Calculated properties

Crystal & Symmetry & System & Method & Result \\
\hline
Ag1 Ca2 Cl6 K1 & #26 & - & r²SCAN+rVV10 & ΔH$_{f}$ -2.27 eV atom⁻¹ \\
Gd3 Ir1 Pd2 Sc3 & #189 & - & GGA-PBE & largest atom-resolved magnetic moment 7.08 μB; saturation magnetic polarisation J$_{s}$ 1.29 T; unsigned degree of spin polarisation at E$_{F}$ 8 %; energy of the lowest non-ferromagnetic order relative to the ferromagnetic state 12 meV per magnetic atom \\
Na-doped SnS (10^20.4 cm⁻³) grown at 700 °C with an anion share of 1 & - & - & HSE (33% exact exchange) defect energies in mass action & decimal logarithm of the hole number density per cubic centimetre 20.40; compensating charge density (log10 of the value in cm⁻³) 18.14; common logarithm of the solubility per cubic centimeter 20.22; chemical potential excess over saturation 0.0873 eV \\
molybdenum diphosphide (MoP$_{2}$) & #12 & - & r²SCAN & mass density 5.97 g cm⁻³; energy above the lowest-energy combination of other phases 36 meV per atom; Fermi-level density of states 0.22 per eV per atom \\
CN|Ge1Si1|H at +2% strain with 20×10¹² electrons per cm² & - & - & LDA (charged gate) & bandgap Stark shift 27 meV \\
Hf1 O4 Pb1 & #113 & (110) facet & r²SCAN+rVV10 & surface energy γ 1.32 J m-2 \\
Ac1 Ge2 Ni1 & #59 & (012) facet, treated as non-magnetic & r²SCAN & surface energy γ 1.10 J m-2 \\
Cu1 Ge2 Hf1 & #129 & - & r²SCAN & net magnetization 0.00 μ_B/atom \\